DFT results

formula & space group & case & functional & remark & result \\
\hline
GeTi3O8 & Immm & - & DFT-PBEsol & - & orientationally averaged effective hole mass (harmonic average) 1.999 m0 \\
HfZr2O6 & Immm & - & DFT (LDA) & - & E_f -3.90 eV/atom \\
W3Co2Ni & P-3m1 & - & PW91 & - & electronic DOS in a window of about ±0.2 eV centered on the Fermi energy 0.955 states/eV per atom \\
C15 HfZn2 & - & shear strain of +4.5% between the [001] and [110] directions & SevenNet-0 (machine-learned potential) & - & ΔE vs. the undeformed cell 3.061 meV/atom; σ_shear 1.336 GPa \\
trigonal Sc2Ge2Se2S3 & P3m1, no. 156 & - & DFT (LDA) & - & theoretical smallest valence-to-conduction band gap at the same k-point 0.813 eV \\
ZrTa2Nb3N6 & C2/m & at 8 GPa & DFT-PBE & - & theoretical band gap 0.00 eV \\
monoclinic ScAl3N4 & Cm, no. 8 & - & r2SCAN+rVV10 & - & theoretical smallest valence-to-conduction band gap at the same k-point 4.365 eV \\
Cu3NbSe3S & R3m & +1% biaxial strain in the (11-20) plane & DFT (r2SCAN) & doubtful & electron effective mass 1.10 m0 \\
trigonal InGa3TeSe3 & P3m1, no. 156 & - & PBE+D3(BJ) & - & wavenumber of the lowest-lying optical phonon at the Brillouin zone centre (negative if imaginary) 18.01 cm⁻¹ \\
Ni3Si & Pm-3m & - & DFT (LDA) & doubtful & electronic DOS in a window of about ±0.2 eV centered on the Fermi energy 0.439 states/eV per atom \\
cubic PbZrO3 & Pm-3m & - & DFT-PBE & doubtful & orientationally averaged effective hole mass (harmonic average) 1.594 m0 \\
Li2MgMn3O8 & R-3m & -2.4% biaxial strain in the (0001) plane, other dimensions held & DFT-PBEsol & - & theoretical band gap 0.67 eV \\